Computed values

compound; symmetry; system; theory; remark; result
BiRe2O6; C2/c; r2SCAN structure, axes b < c < a; r²SCAN + Boltzmann transport with a constant mean free path; not checked against measurements; "three-axis average of the transverse orbital MR at a field-mean free path product of 100 T nm 1.5 %; three-axis average of the transverse orbital MR at a field-mean free path product of 1000 T nm 47 %; orbital contribution to the longitudinal magnetoresistance at Bλ = 100 T nm, averaged over x, y and z 0.69 %; orbital contribution to the longitudinal magnetoresistance at Bλ = 1000 T nm, averaged over x, y and z 16 %"
Ti-site-substituted SrTiO3 in the perovskite structure (1 Zr per 4 f.u.); -; (001) film at -2% biaxial strain, space group P4, pseudocubic axes a ≤ b; DFT-LDA; "not checked against measurements; for one orientation of the dopants; omits the quantum motion that keeps real SrTiO3 non-polar; includes local shifts around the defects"; "average polar shift of Ti in the a direction 0.000 Å; site-averaged Ti polar displacement δ_b 0.000 Å; average Ti polar off-centering along c 0.095 Å"